When BaLa4Sb2 (P4/mmm) is calculated with DFT-PBE, the volume per atom is 37.1 Å^3/atom.